DFT results

Calculations on an O atom (bonded to 4 In; to 3 In without the defect; 3.92 Å from the defect) at an O vacancy holding one H (charge +1; as H on metal; the missing O was bonded to 4 In; nearest metals In at 1.8 Å, In at 2.6 Å, In at 2.6 Å, In at 3.6 Å and In at 3.6 Å) in am-In₂O₃ with r²SCAN (remark: such values missed their lab check; a learned potential made the glass; includes a lasting rearrangement of the glass) yield a ¹⁷O quadrupole coupling C_Q (eQV_zz/h) of 1.83 MHz and a η (EFG) of 0.38. With LAK on r2SCAN geometries, we obtain for an O atom (bonded to 1 In, 1 Ga and 1 Zn at 1.87 to 2.14 Å) in amorphous InGaZnO4 of low density (4.75 g/cm³) (defect-free, quenched sample 3) (remark: such values missed their lab check; a learned potential made the glass) a ¹⁷O quadrupole coupling C_Q (eQV_zz/h) of 4.51 MHz. With HSE06, we obtain for the hydrogen interstitial paired with a missing silicon atom in alpha-quartz silicon(IV) oxide [P3₂21] (charge 0, spin 1/2, about C1 symmetry, nucleus: Si with 4 O at 1.61 to 1.62 Å, 3.11 Å from the atom with the most spin) (remark: the isotropic part lacks core polarization) a ²⁹Si A-tensor principal component of least magnitude of 0.55 MHz, a ²⁹Si A-tensor principal component of second-largest magnitude of 0.56 MHz and a largest-magnitude principal value of the ²⁹Si hyperfine tensor of -0.71 MHz. With r²SCAN, we obtain for O vacancy (V_O) in an MIM stack of amorphous Al₂O₃ with W(110) electrodes (1.4 Å from the outermost atomic plane of the electrode at interface 1, coordinated by 1 Al and 3 W, 8.8×10¹³ cm⁻²) (remark: one site in one model; another form of the defect shifts it differently; only its sign was checked against measurements) a ΔΦe, positive for increasing effective work function of -0.34 eV.